DFT results

When ZnHg2MgTe4 in #156 (in the unit cell of CdHg2ZnTe4) is calculated with r2SCAN meta-GGA, the frequency of the lowest Γ-point optical mode (negative values denote imaginary frequencies) is 18.47 cm-1.
When Cd4SSeTe2 in #111 ([001], [100] shear strain component = +2.25%) is calculated with PET-OMAD-S+D3(BJ) (machine-learned potential), the frequency of the lowest Γ-point optical mode (negative values denote imaginary frequencies) is 28.37 cm-1.